Simulation summary

RPBE//r2SCAN+rVV10 run on (-111) crystal plane of beta-phase ZrF4, as a surface, reaction ZrBr3* + F* + SiBr4(g) → ZrBr4* + SiFBr3(g) at a top Zr atom (originally bonded to 6 F), 1.80 nm² cell (remark: not checked against measurements; a state may be metastable) finished: energy of reaction for ligand uptake = 0.96 eV
G0W0@ωB97X-D3(BJ)//ωB97X-D3(BJ) run on gaseous IrMeCl2, name: dichloro(methyl)iridium (remark: not checked against measurements) finished: electron binding energy of occupied level 7, numbered downward from the highest with degenerate levels taken together = 12.1 eV, electron binding energy of occupied level 8, numbered downward from the highest with degenerate levels taken together = 12.4 eV, electron binding energy of occupied level 9, numbered downward from the highest with degenerate levels taken together = 12.4 eV, electron binding energy of occupied level 10, numbered downward from the highest with degenerate levels taken together = 12.8 eV, electron binding energy of occupied level 11, numbered downward from the highest with degenerate levels taken together = 13.0 eV, electron binding energy of occupied level 12, numbered downward from the highest with degenerate levels taken together = 13.6 eV
HSE06 run on HfSiO4 [I41/amd], Al on Si's site next to Y on Hf's site, charge -1, spin 1/2, about Cs symmetry, nucleus: Al with 4 O at 1.70 to 1.79 Å, part of the defect, 1.79 Å from the atom with the most spin (remark: the isotropic part lacks core polarization) finished: isotropic component of the aluminum-27 hyperfine interaction = -23.1 MHz, ²⁷Al dipolar hyperfine coupling b (A∥ = a_iso + 2b) = 1.51 MHz
HSE06 run on substitutional gallium (Ga_Si) near the interface in an amorphous SiO2-on-InGaZnO4 stack, both layers amorphous, 0.3 Å into the amorphous SiO2 from interface 2, at a site bonded to 4 O (remark: one site in one model) finished: integrated spin density in charge state +1 = 0.00 μ_B, shortest interatomic distance from the Ga atom to a bonded neighbour, O, charge state +1 = 1.741 Å, Q(Ga) from IAO analysis, charge state +1 = 1.17 e
HSE06 run on β-gallia [No. 12], Ag_{Ga} defect, charge +1, spin 1/2, on the Ga site with 6 O at a mean 2.00 Å, about C1 symmetry, nucleus: Ga with 6 O at 1.91 to 2.13 Å, 1.95 Å from the atom with the most spin (remark: the isotropic part lacks core polarization) finished: ⁶⁹Ga A-tensor eigenvalue of least magnitude = -43.0 MHz, ⁶⁹Ga A-tensor eigenvalue of intermediate magnitude = -44.7 MHz, largest-magnitude principal value of the ⁶⁹Ga hyperfine tensor = -45.3 MHz
rev-vdW-DF2 run on TS geometry for migration of atomic boron into the NiAl(100) surface terminated by Al, 1.5 B atoms/nm², between its most stable site up to 2.15 Å deep and that 2.15 to 4.3 Å deep (remark: run without spin, though it may be magnetic) finished: largest atomic displacement in the host lattice = 0.55 Å, host deformation energy = 1.49 eV
BEEF-vdW on rev-vdW-DF2 geometries run on adsorbate-free RuO2(110), ordered monolayer of the carboxylic acid C19H38O2 (R-COOH → RCOO* + H*, R = octadecyl, H* on a surface anion), 3.4 molecules per nm², 2 per cell (remark: not checked against measurements; r2SCAN+rVV10's magnetism here may be an artefact; without spin, though the layer may be magnetic) finished: SAM formation energy per molecule vs the unfunctionalized surface and gas-phase precursor (negative if exothermic) = -3.12 eV
r2SCAN+rVV10 run on ruthenium (10-10) surface, bare before adsorption, with 4.4 × 10¹⁴ H atoms/cm² adsorbed, 0.92 nm² cell (remark: its electronic state is in doubt; r2SCAN+rVV10's magnetism here may be an artefact) finished: N_broken (back bonds, per cell) = 0
r2SCAN+rVV10 run on Mo(110) with a (2×1) half-layer of O in threefold hollows, gain peak (mostly the O-H stretch of OH bonded to three Mo) in the infrared difference spectrum (after less before, reacting groups only, field normal to the surface, 20 cm-1 line width) of the step H2O → OH* + H* (H2O dissociates at a bond to H), 1.1 nm² cell (remark: such values missed their lab check in r2SCAN+rVV10; the product may have lower forms) finished: harmonic vibrational wavenumber ν̃ = 3683 1/cm
r2SCAN+rVV10 on rescaled rev-vdW-DF2 geometries run on Ti5Si3(0001) slab with one Ge atom substituted at the Si site 2.6 Å below its Si/Ti-terminated surface (remark: the same calculation in rev-vdW-DF2 missed its lab check on pure metals; the slab may have a lower magnetic state; reference state: run without spin, though it may be magnetic) finished: segregation energy relative to the equivalent site 5.1 Å below the surface (negative if this site is favored) = 0.01 eV
HSE06 on r2SCAN geometries run on amorphous Ga-Zn oxide (Ga:Zn = 1:5), O atom (bonded to 1 Ga and 3 Zn; 3.34 Å from the defect) at interstitial H (charge -1; as H on metal; nearest metals Zn at 1.7 Å, Zn at 1.8 Å, Zn at 2.9 Å, Zn at 3.0 Å and Ga at 3.1 Å) (remark: such values missed their lab check; a learned potential made the glass; usually not the lowest form at this charge) finished: ¹⁷O NMR quadrupolar coupling parameter C_Q = -2.52 MHz
r2SCAN on r2SCAN+rVV10 geometries run on non-crystalline SiCN hydrogenated to 21 at.% H (cell formula Si46N32C26H28), reaction Si-H + H2 → Si-H + H2 of one molecule with one Si-H bond, at one 1.47 Å bond picked for a low transition state, with the attacked Si bonded to 1 H, 2 N and 1 C, and the leaving H to 1 Si (remark: not checked against measurements; the glass is a bond-switching model; this glass's gap and easiest reactions may be those of defects) finished: reactant complex energy with respect to the isolated molecule and the empty glass = 0.98 eV
DD-PBE0 run on interstitial H in amorphous In-Ge oxide (In:Ge = 5:1) (remark: a learned potential made the glass; not checked against measurements; some of its traps are shallow in r2SCAN, and may ionise in a larger cell) finished: inter-site SD of the energy change on going from the hydride to a hydroxyl beside two trapped electrons at net charge -1 = 0.43 eV
PBEsol on HSE06 geometries run on monoclinic zirconium oxide, Mn_{Zr} defect, charge +1, spin 2, about C1 symmetry, nucleus: Mn with 6 O at 1.83 to 2.05 Å, part of the defect and with the most spin finished: spin-up minus spin-down electron count in the atom's Voronoi cell = 2.740 electrons
LAK on r2SCAN geometries run on amorphous indium zinc oxide with an atomic In:Zn ratio of 1:1, In atom (bonded to 5 O at 2.06 to 2.17 Å), defect-free, quenched sample 7 (remark: such values missed their lab check, which had only other elements; a learned potential made the glass) finished: ¹¹⁵In quadrupolar coupling constant C_Q = -229 MHz
rev-vdW-DF2 run on clean 2×1-reconstructed Si(001) surface, band of the Si-H stretch of SiH2 bonded to Cl and Ge (2 modes per cell) at the reacting site after the step SiH3Cl(g) → SiH2Cl* + H* (at the two atoms of one dimer (bare Si and bare Ge)), 2.4 nm² cell (remark: not checked against measurements; the product may have lower forms) finished: absolute IR intensity A per cell (E-field perpendicular to the surface) = 28 km/mol
r2SCAN run on 4H-SiC (P63mc) doped with sulfur to 1.3×10²¹ cm⁻³ (2.78% of the carbon sites), periodic array of neutral dopants, site beside 4 Si (hexagonal), at the undoped r2SCAN lattice, site symmetry m, no spin-orbit coupling (remark: not checked against measurements) finished: calculated band gap Eg of the undoped host = 2.605 eV
LAK on r2SCAN geometries run on amorphous indium gallium oxide with an atomic In:Ga ratio of 2:1, O atom (bonded to 3 In and 1 Ga at 1.89 to 2.48 Å), defect-free, quenched sample 6 (remark: such values missed their lab check; a learned potential made the glass) finished: ¹⁷O NMR quadrupolar coupling parameter C_Q = -3.20 MHz
r2SCAN run on interstitial O near the interface of ZrO2/SiO2 on Si(001), 6.5 Å into the Si from interface 1, the upper (001) face of Si against SiO2, bonded to 2 Si at charge 0, Fermi level at the VBM of Si, against O2 molecules (remark: one site in one model; not converged with the cell's size; not checked against measurements) finished: defect formation energy E_f for q = 0 = -2.94 eV
ωB97X-D3(BJ) run on activated complex in the gas-phase protolytic reaction between Si(OCH3)4 and HBr that yields SiBr(OCH3)3 and CH3OH, singlet path finished: length of the Si-O bond being cleaved = 1.88 Å, order of the breaking silicon-oxygen bond from Mayer analysis = 0.68, length of the H-Br bond being cleaved = 2.16 Å, order of the breaking hydrogen-bromine bond from Mayer analysis = 0.13, forming Si–Br bond length = 2.54 Å, MBO of the forming Si–Br bond = 0.68
HISS run on rhombohedral LaAlO3 [R-3c], Sr on La's site, net spin 1 μB at charge 0 and 0 μB at charge -1 (remark: such values missed their lab check) finished: vertical photoluminescence energy for electron capture at charge 0 = 4.27 eV, vertical optical transition energy for hole ionization at q = 0 = 1.89 eV
r2SCAN+rVV10 with HSE06 band edges + a hydrogenic model with r2SCAN's band mass run on ordered Mg0.5Zn0.5Se [No. 115], Gd_{Zn} defect, an ordered alloy, with chemical potentials relative to the elements of 0 eV for Gd and 0 eV for Zn (remark: the guest's 4f shell is frozen; not checked against measurements) finished: ΔEf(q = 0) with the Fermi energy at the VBM = -0.70 eV
PBEsol (partly with r2SCAN force constants) + T-matrix and Boltzmann transport run on w-aluminium nitride, Mo_{Al} defect, charge -1, 4 unpaired electrons, no free-carrier scattering, averaged over directions (remark: the same calculation in r2SCAN missed its lab check on dopants that give free carriers; the defect's scattering is probably a little low; leaves out scattering by the defect's spin or reorientation; rough, as an atom is too loosely held to be harmonic; rough, as its distortion may be an artifact of one k-point) finished: lattice contribution to the thermal conductivity at room temperature with 1 × 10¹⁷ defects per cm³ = 311 W/m-K, kL (300 K, defect conc. 1e18 cm⁻³) = 296 W/m-K, κph (T = 300 K, n_def = 1 × 10¹⁹ cm⁻³) = 226 W/m-K, phononic thermal conductivity at room temperature with 1 × 10²⁰ defects per cubic centimeter = 95.7 W/m-K, κ_lat(300 K) at a defect concentration of 1×10²¹ cm⁻³ = 24.1 W/m-K
r2SCAN+rVV10//rev-vdW-DF2 run on N atom on the mixed Al/Co-terminated CoAl(110) surface carrying 14.3 extra Al per nm², 0.91 nm² cell (remark: the same calculation in rev-vdW-DF2 missed its lab check on clean surfaces; the surface itself rearranges; the slab's lower magnetic state isn't used) finished: ΔE_form (ref. NH3(g) and H2(g)) = -0.79 eV, change in adsorbate binding energy from the clean surface (positive = weakened, negative = strengthened) = -0.81 eV
r2SCAN run on amorphous multicomponent oxide with In, Ga and Zn cations in a mole ratio of 4:1:1, In atom (bonded to 5 O; 2.57 Å from the defect) at interstitial H (charge -1; as a hydroxyl; nearest metals Zn at 2.4 Å, In at 2.6 Å, In at 2.7 Å, In at 3.0 Å and In at 3.3 Å) (remark: such values missed their lab check, which had only other elements; a learned potential made the glass; metals trap two of the electrons, and in HSE06 such forms are almost never as stable as charge +1; includes a lasting rearrangement of the glass) finished: ¹¹⁵In quadrupolar coupling constant C_Q = -134 MHz, quadrupole asymmetry parameter η = 0.39
HSE06-D3(BJ)//r2SCAN+rVV10 run on fluorinated bixbyite Y2O3(111), with 3.1 bridging F per nm², etch step *YF2 + *O + HF(g) + HF(g) → *YF2-F + *O-H + HF(g) (HF splitting its H-F bond over YF2 and O, with a second HF as the proton's relay), 1.94 nm² cell (remark: not checked against measurements; a barrierless path may exist; a higher saddle may lie on the way; no saddle was found) finished: forward barrier from the starting geometry of the path = 1.15 eV
optB88-vdW//rev-vdW-DF2 run on O loss from MoOCl4* to give MoCl4* and O* on the Si-terminated (112) facet of tetragonal-phase MoSi2 already carrying 19.4 Mo adatoms per nm², 1.24 nm² cell (remark: the same calculation in rev-vdW-DF2 missed its lab check on clean surfaces' barriers; the barrier may be far too high, as the path may not begin at the reactant's lowest pose) finished: energy of the activated complex relative to the reactant in the gas phase = -7.08 eV
LAK on r2SCAN geometries run on amorphous multicomponent oxide with In, Ga and Zn cations in a mole ratio of 1:1:2, O atom (bonded to 2 Ga and 1 Zn; 2.85 Å from the defect) at an O vacancy holding one H (charge -1; as H on metal; the missing O was bonded to 2 Ga and 1 Zn; nearest metals Ga at 1.5 Å, Ga at 1.7 Å, Zn at 2.1 Å, Zn at 3.2 Å and Zn at 3.4 Å) (remark: such values missed their lab check; a learned potential made the glass; metals trap two of the electrons, and in HSE06 such forms are almost never as stable as charge +1) finished: ¹⁷O NMR quadrupolar coupling parameter C_Q = 5.21 MHz
r2SCAN run on α-In2Se3-type monolayer of AlInS2Se with S-Al-Se-In-S stacking from the bottom, relaxed from a polar start, fourfold metal below and sixfold above (remark: not checked against measurements; another form is lower than the polar one) finished: valence band maximum with respect to the top-surface vacuum level = -6.830 eV, conduction band edge Ec relative to the vacuum level on the upper side = -5.222 eV
HSE06 on r2SCAN geometries run on amorphous WO3 with one added Ir atom, charge +3, mean over cells (remark: not checked against measurements; a learned potential made the glass; a saddle is unconfirmed; the glass settles at the lowest site, which raises the barrier; may be too low, as a lower state was found; a lower path may be missing) finished: energy barrier to migrate 10 Å from the most stable site = 3.96 eV
PBEsol on HSE06 geometries run on hexagonal gallium(III) nitride, Ca_{Ga}-Al_{Ga} pair, charge +1, spin 1, about C1 symmetry, nucleus: Ca with 4 N at 2.19 to 2.27 Å, part of the defect, 2.27 Å from the atom with the most spin finished: spin-up minus spin-down electron count in the atom's Voronoi cell = 0.055 electrons
ωB97M-V//ωB97X-D3(BJ) run on protonolysis reaction Ga(C2H5)F2(g) + HF(g) → GaF3(g) + C2H6(g) finished: ΔH_rxn at 298 K = -58.3 kJ/mol, Gibbs free energy of reaction at 100 °C and 1 bar = -55.7 kJ/mol, Gibbs free energy of reaction at 200 °C and 1 bar = -55.2 kJ/mol, Gibbs free energy of reaction at 300 °C and 1 bar = -54.6 kJ/mol, Gibbs free energy of reaction at 400 °C and 1 bar = -53.9 kJ/mol